glassy InGaZnO4, O atom (neighbours Ga at 1.89 Å (which has 4 O), In at 2.07 Å (5 O), In at 2.14 Å (4 O); 2.32 Å from the defect) at an O vacancy (charge +1; the missing O was bonded to 3 In and 1 Zn; nearest metals Zn at 1.8 Å, In at 2.0 Å, In at 2.3 Å, In at 2.5 Å and Ga at 3.6 Å) | LAK on r²SCAN geometries (remark: not checked against measurements; a learned potential made the glass; this form is never the stable one in HSE06) | isotropic component of the ¹⁷O hyperfine tensor -70.0 MHz | ¹⁷O hyperfine tensor eigenvalue closest to zero -57.0 MHz | ¹⁷O HFC tensor principal value of intermediate magnitude -57.0 MHz | ¹⁷O hyperfine tensor eigenvalue of greatest magnitude -97.0 MHz
amorphous oxide of In and Zn in the atomic ratio 2:1, O atom (bonded to 3 In and 1 Zn; 2.95 Å from the defect) at an O vacancy holding one H (charge -1; as H on metal; the missing O was bonded to 3 In and 1 Zn; nearest metals In at 1.8 Å, In at 2.0 Å, Zn at 2.1 Å, In at 3.2 Å and In at 3.4 Å) | r2SCAN (remark: such values missed their lab check; a learned potential made the glass; it may ionize in a larger cell; metals trap two of the electrons, and in HSE06 such forms are almost never as stable as charge +1; includes a lasting rearrangement of the glass) | C_Q(¹⁷O) 2.30 MHz | asymmetry parameter of the nuclear quadrupole interaction 0.21